Calculated properties

formula & case & functional & remark & stable charge with the Fermi level at the VBM of 4H-SiC [e] & stable charge with the Fermi level at the CBM of 4H-SiC [e] \\
\hline
a C dangling bond (backed by three Si, a C adatom on the hollow site) near the interface of SiO2 on the polar faces of 4H-SiC (model 3) & 0.4 Å into the amorphous SiO2 from interface 1, the Si face, (0001), of 4H-SiC against SiO2 & TASK & one site in one model; shallow levels aren't counted & 0.00 & -1 \\